r2SCAN gives In3Ni2Sc4Si (Cmmm) a mean atomic volume of 19.3 Å3/atom.
r2SCAN gives SrP2Se6 (P-1) a mean atomic volume of 27.7 Å3/atom.
r²SCAN+U predicts that AlFeMn2O6 (R3) has a G of 92 GPa and an E-modulus of 240 GPa.
r²SCAN+U+rVV10 predicts that F6FeO6Ta3 (P-1) has a largest site-resolved magnetic moment of 4.12 Bohr magnetons, a μ0M of 0.00 T and an energetic preference for ferromagnetism over the lowest-lying alternative ordering of -1 meV per magnetic atom.
r²SCAN+rVV10 gives As2CdSe2Th5 (R-3m) a mean atomic volume of 27.5 Å3/atom.
r²SCAN+U gives BaCoPtO4 (Pmmn) a ΔHf of -1.60 eV/atom.
r²SCAN+rVV10 gives Se2Th (Pnma) a volumetric mass density of 8.48 g/cm3, an energy relative to competing phases of -91 meV/atom and a cohesive energy of 5.96 eV/atom. As measured, it has a density of 8.5 g/cm³.
r²SCAN+rVV10 predicts that FeIMnSe2 (C2/m) has a largest site-resolved magnetic moment of 4.33 Bohr magnetons, a μ0M of 0.00 T and an energetic preference for ferromagnetism over the lowest-lying alternative ordering of -252 meV per magnetic atom.
derived from AFQMC on cohesion (with the RPA's size correction) predicts that monoclinic BaBiO3 (C2/m) has a correlation energy contribution to cohesion of 2.51 eV/atom.
r2SCAN gives O5Sc3 (P1) a ΔHf of -3.53 eV/atom.
r2SCAN gives Rh4SbTe3 (P-6m2) a ΔHf of -0.39 eV/atom.
r2SCAN predicts that AuGaSe3Sr (C2/m) has a ΔHf of -1.05 eV/atom.